monoclinic Pd2Ni2ZrHf2As4 [Pm, monoclinic]
functional: DFT (r2SCAN)
cell volume per atom: 17 Å³ per atom

HfTa4Mo5 [P4/mmm]
functional: DFT (r2SCAN)
cell volume per atom: 17 Å³ per atom

cubic AuPt4Ca [F-43m, cubic]
functional: DFT (r2SCAN)
cell volume per atom: 18 Å³ per atom

orthorhombic RhCo3 [Pmm2, orthorhombic]
functional: DFT (r2SCAN)
cell volume per atom: 12 Å³ per atom

orthorhombic V3CoO8 [Iba2, orthorhombic]
functional: r²SCAN+U
cell volume per atom: 12 Å³ per atom

tetragonal Ni15ZrGe4 [P4/mmm, tetragonal]
functional: DFT (r2SCAN)
cell volume per atom: 11 Å³ per atom

rhombohedral BaNa2P2O7 [R32, rhombohedral]
functional: DFT (r2SCAN)
cell volume per atom: 17 Å³ per atom

hexagonal IrLa6Sb2 [P-62m, hexagonal]
functional: r²SCAN+rVV10
cell volume per atom: 31 Å³ per atom